Computed values

Within DFT (r2SCAN), Hf3CeSi4 [Pm] (uniaxial strain ∥ [100]: +0.5%) is found to have a d_max from Ce to its first coordination shell of 3.065 Å and a mean transverse normal strain of -0.126 %.